{"compound": "MnAu2Ga", "space_group": "Fm-3m", "method": "PBEsol", "magnetic moment [μ_B/atom]": 1.0}
{"compound": "Ag₂TlInI₄", "space_group": "No. 10", "method": "PBEsol", "wavenumber of the lowest-lying optical phonon at the Brillouin zone centre (negative if imaginary) [cm-1]": 18.16, "ε∞ (isotropic average)": 8.506, "directionally averaged long-wavelength refractive index": 2.917}
{"compound": "Cd2Ge2P3Sb", "space_group": "C2", "method": "r2SCAN", "remark": "without LO-TO splitting", "highest phonon wavenumber at q = 0 (without LO–TO splitting) [cm-1]": 364}
{"compound": "Ba₂AuSb", "space_group": "No. 166", "method": "HSE06", "formation enthalpy [eV/atom]": -1.0}